DFT results

Formula  Case  Functional  Remark  Integrated IR absorption intensity per cell, polarised along the surface normal [km/mol]
α-cristobalite SiO2(101) with a single-silanol density of 4.9 nm⁻²  band of the O-H stretch of OH bonded to Hf (the highest in wavenumber of 3 such; one mode per cell) at the reacting site before the step Hf-O-H* + ZnEt2 → Hf-O-ZnEt* + C2H6 (earlier: HfCl4 binds at O-H and loses Cl as HCl, then H2O replaces the grafted group's Cl with OH, releasing HCl (three times)), 1.6 nm² surface cell  r2SCAN+rVV10  not checked against measurements  100
Si(100)-2×1 saturated with one OH and one H per dimer (OH groups aligned on one side of the row)  band of the Hf-Cl stretch of Cl bonded to Hf (3 modes per cell) at the reacting site before the step O-H* + O-HfCl3* → (O)2HfCl2* + HCl (earlier: HfCl4 binds at O-H and loses Cl as HCl), 1.2 nm² surface cell  r2SCAN+rVV10  not checked against measurements  34
(0001) face of beta-Si3N4 carrying 6.0 NH2 sites and 6.0 NH sites per nm²  band of the skeletal bend at C bonded to O and Ru (mixed with the skeletal bend at Ru bonded to six C and N; 2 modes per cell) at the reacting site after the step Ru(dmbd)(CO)3 → Ru(dmbd)(CO)2* + CO (dmbd = 2,3-dimethylbutadiene), 1.5 nm² surface cell  rev-vdW-DF2  not checked against measurements; the product may have lower forms; less sure, as it couples to atoms that were held  0.6